According to r2SCAN+rVV10//rev-vdW-DF2, Ru(C2H5)Cl3(ads) → Ru(C2H4)Cl3(ads) + H(ads) on the Ru(0001) surface (remark: this method puts whole depositions too far uphill) has a reaction energy E_rxn, non-interacting separate adsorbates of -0.63 eV.
According to r2SCAN+rVV10, the reaction C6H5* + H2 → C6H6 + H* at a full inhibitor layer of benzenethiol (bound by PhSH → C6H5* + S* + ½ H2; 2.0 per nm²) on bare Mo(110) (1.54 nm² cell) (remark: this method missed its lab check on layers' densities and losses) has a reaction energy before product desorption, relative to the separated reactants of -1.82 eV, an energy of the separated products relative to the separated reactants of 0.65 eV and a desorption energy E_des of the gas-phase product of 2.48 eV.